* gas-phase reaction SnCl2(SMe2) → SnCl2 + Me2S: PBE0-D3(BJ) d_reactant(Sn-S), leaving ligand 2.772 angstrom, Σ(Wiberg-Mayer bond orders) to the leaving ligand 0.49, relaxed force constant (1/compliance constant) of the scissile bond 49 N/m, Bader fragment charge of the leaving ligand before dissociation 0.16 e, vertical electronic dissociation energy (unrelaxed fragments) 99 kJ mol⁻¹